## Hg₂Tl₃ in I-43d, #220
DFT (r2SCAN) results
mass per unit volume: 10.75 g/cc
energy relative to competing phases: 83 meV per atom
cohesive energy: 1.37 eV/atom
total density of states (TDOS) at E_F: 0.39 per eV per atom